Calculated properties

orthorhombic In2GaN3(100) (Cmc21, no. 36), slab thickness = 10.4 Å
functional: GGA-PBE
electron affinity (EA): 4.66 eV

rhombohedral GeTe(11-20), slab thickness = 16.6 Å
functional: GGA-PBEsol
electron affinity (EA): 4.14 eV
experiment: GeTe (R3m): electron affinity = 4.2 eV (2e+20 carriers per cm³, from Al-Al2O3-GeTe junction, tunnelling)

orthorhombic HfZr2N3(010) (Immm, no. 71), slab thickness = 6.8 Å
functional: LDA
density of states within about 0.2 eV of the Fermi energy: 0.342 states/eV per atom

tetragonal CdZnO2 (P4/mmm, no. 123), neutral vacant Cd site (Va_Cd), supercell of 32 atoms
functional: GGA-PBEsol
average outward displacement of the defect's nearest neighbors: 0.051 Å
maximum change in position of a host atom: 0.134 Å

orthorhombic Ga4AlP5(100) (Imm2, no. 44), slab thickness = 5.8 Å
functional: HSE06@PBE
computed VBM–CBM gap: 1.15 eV

trigonal ZrTiVN3 (P3m1, no. 156)
functional: MACE-MPA-0 (machine-learned potential)
average volume per atom: 10.1 A^3/atom

rhombohedral InAl3O6 (R3, no. 146), neutral vacant Al site (Va_Al) (site 2 of 3), vs. pure elements, 40 atoms/cell
functional: RPBE+D3
remark: doubtful: it includes the strain energy of another functional's geometry
formation enthalpy: 11.68 eV

GeSi5 (Cmc21), Al substituting for Si (site 1 of 5), 1 in 30
functional: r²SCAN
computed maximum gap around the Fermi energy: 0.296 eV
computed HOMO-LUMO gap: 0.000 eV

orthorhombic Ta2AsP(010) (Imm2, no. 44), slab thickness = 6.8 Å
functional: GGA-PBE
density of states within about 0.2 eV of the Fermi energy: 0.504 states/eV per atom

hexagonal Laves phase YOs2
functional: r²SCAN
density of states within about 0.4 eV of the Fermi energy: 0.873 states/eV per atom

Pb2SnSe3 (P-3m1), neutral Sn vacancy, 24-atom cell, from the pure elements
functional: r²SCAN
formation enthalpy: 1.46 eV

trigonal AgCuAl3 (P3m1, no. 156)
functional: PET-OMat-S (machine-learned potential)
softest optical mode frequency at q = 0 (negative if unstable): 87.16 1/cm

orthorhombic RuNbO4 (Cmmm, no. 65)
functional: GGA-PBE
density of states within about 0.2 eV of the Fermi energy: 0.664 states/eV per atom

orthorhombic TiNbSi4 (F222, no. 22), Zn incorporated on the Si sublattice (Zn_Si) (14-fold site), doped with 25% zinc
functional: r²SCAN
density of states within about 0.4 eV of the Fermi energy: 0.500 states/eV per atom

rhombohedral Be2Co4GaGe (R-3m, no. 166)
functional: GGA-PBEsol
formation energy per atom: -0.36 eV per atom

monoclinic Sb4SSe3Te2 (Cm, no. 8)
functional: SevenNet-0+D3(BJ) (machine-learned potential)
average volume per atom: 27.8 A^3/atom

hexagonal Pd2Si
functional: r²SCAN
remark: doubtful: it includes the strain energy of another functional's geometry
formation energy per atom: -0.68 eV per atom
experiment: formation enthalpy = -240 kJ/mol (298 K)

tetragonal NiIn2(101) (I4/mcm, no. 140), slab thickness = 10.5 Å
functional: r²SCAN
remark: doubtful: it includes the strain energy of another functional's geometry
surface energy γ: 0.80 J m⁻²

monoclinic FeNbO2Se2 (P2/m, no. 10)
functional: rev-vdW-DF2
average interlayer distance d: 5.686 Å

RhCo2 (P-3m1), (10-10) surface, 11.3 Å film
functional: GGA-PBE
surface energy γ: 2.22 J m⁻²

orthorhombic HPbOBr (Pnma, no. 62)
functional: GGA-PBEsol
average volume per atom: 18.5 A^3/atom

YNi2Si2 (I4/mmm), (100) surface, 6.0 Å film
functional: LDA
density of states within about 0.2 eV of the Fermi energy: 0.624 states/eV per atom

rhombohedral LuY(10-10) (R-3m, no. 166), slab thickness = 6.0 Å
functional: GGA-PBE
remark: doubtful: it includes the strain energy of another functional's geometry
surface energy γ: 1.09 J m⁻²

monoclinic Nb3MoS4Se4 (Pm, no. 6), neutral vacant Se site (Va_Se) (site 2 of 4), vs. pure elements, 24 atoms/cell
functional: PBE+D3(BJ)
formation enthalpy: 2.82 eV